* trigonal Ta10Ge7 (space group P-31m): optB88-vdW density of states within about 0.4 eV of the Fermi energy 0.466 states/eV per atom
* orthorhombic Au3Cu13 (space group Amm2), Pt incorporated on the Au sublattice (next to 2 Au and 10 Cu), 1 out of 6: DFT-LDA density of states within about 0.4 eV of the Fermi energy 0.279 states/eV per atom